Calculated properties

## MgCo3In2 in P4/mmm
r²SCAN + SOC results
magneto-crystalline anisotropy energy density K_MCA: 0.77 MJ/m³
E_MAE: 0.15 meV per magnetic atom

## KV(SO4)2 in C2/m, evaluated at temperature T = 300 K
r²SCAN+U results
median group velocity v_g of the heat carriers in the direction of maximum thermal conductivity: 2.4 km s⁻¹
median relaxation time of heat-carrying phonons along the highest-κ direction: 1.2 ps

## Ba-Mg-Ag compound BaMg7Ag5 in Imm2
r²SCAN results
number of electrons per f.u. not assigned to any atom: 0.13

## Ba2Ga2Sn in C2/m
r²SCAN results
electric field gradient asymmetry η at the tin nucleus: 0.09

## Co5MnSe8 in F-43m
r²SCAN results
T_MF: 324 K
Weiss temperature θ_W: -131 K
D_sw: 1030 meV Å²
exchange stiffness: 3.2 pJ/m

## Sc-Fe-Au compound Sc4FeAu3 in P4/mmm
r²SCAN + SOC results
orbital moment of Fe for c-axis magnetisation: 0.063 Bohr magnetons
Fe orbital moment for magnetization along the a axis: 0.065 Bohr magnetons

## Fe2Sn(PO4)3 in R-3c
r²SCAN + SOC results
orbital moment of Fe for c-axis magnetisation: 0.015 Bohr magnetons
Fe orbital moment for magnetization along the a axis: 0.017 Bohr magnetons

## KCaMoF6 in P-31c
r²SCAN + SOC results
magneto-crystalline anisotropy energy density K_MCA: 0.72 MJ/m³
E_MAE: 0.71 meV per magnetic atom
anisotropy field: 8.2 T
κ (magnetic hardness): 4.30
theoretical maximum energy product: 10 kJ/m³

## rubidium indium sulfide Rb6InS4 in P6_3mc
r²SCAN+rVV10 results
net spin moment: 0.00 μ_B/atom

## monoclinic zirconium oxide, complex of a Ca-on-Zr substitution and a N-on-O substitution
HSE results
metastable transition level ε(+4/+3) measured from the VBM: 0.38 eV
metastable transition level ε(+4/+3) measured down from the CBM: 4.90 eV
metastable transition level ε(-2/-3) measured from the VBM: 2.31 eV
metastable transition level ε(-2/-3) measured down from the CBM: 2.97 eV

## indium antimonide/a-Ti0.8Ta0.2O2.1 interface
r²SCAN results
remark: a learned potential made the glass; this method failed its lab check
gate insulator density ρ_ins: 3.971 g/cc
insulator ε_∞: 4.258

## barium lanthanum niobium oxide Ba2LaNbO6 in C2/m, Ba on the La site, under the most favorable growth conditions for the defect
r²SCAN with HSE06 band edges results
formation energy at the VBM for charge state -1: 2.40 eV

## strontium mercury uranium sulfide Sr2HgUS5 in Cmc2_1
r²SCAN+rVV10 results
mercury electric field gradient (V_zz): 42.8 ×10²¹ V/m²
electric field gradient asymmetry η at the mercury nucleus: 0.53
absolute value of the nuclear quadrupole coupling constant of mercury: 401 MHz
frequency of the uppermost Hg NQR line: 210 MHz

## Fe-Pt-Cu compound Fe4Pt5Cu in P4/mmm
r²SCAN + SOC results
Cu orbital moment for magnetization along the a axis: -0.012 Bohr magnetons

## tetragonal BaCu2S2
GW (G0W0 from r²SCAN) results
calculated energy gap: 1.59 eV
measured: BaCu2S2 (α, Pnma): band gap 2.3 eV

## zinc beryllium oxide Zn3BeO4 in Pmn2_1, Zn on the Be site, under the most favorable growth conditions for the defect
r²SCAN with HSE06 band edges results
formation energy at the VBM for charge state +1: 0.42 eV
formation energy at the VBM for charge state 0: 0.27 eV